With DFT (r2SCAN), we obtain for Cu3Mo2O9 (P-1) a bulk modulus of 48 GPa.
Calculations on TlSe-type InGaSe2 (I4/mcm) with hybrid DFT (HSE06) yield a computed least direct gap of 0.18 eV.
Calculations on Sr3CaS4 (Cmmm) with AFQMC on cohesion (against r2SCAN+rVV10) yield a correction by AFQMC to the cohesive energy of -0.19 eV per atom.
With r2SCAN+rVV10, we obtain for Cs2Ca3Br8 (C2/m) a volume of 40.1 Å³ per atom.